DFT results

## Zn-Mo co-doped wurtzite GaN with 25% Zn and 8.33% Mo on the cation sites, stress-free, one quasi-random Ga32Zn12Mo4N48 cell
r²SCAN+rVV10 results
remark: an electronic state is unsure
mean internal parameter u: 0.3758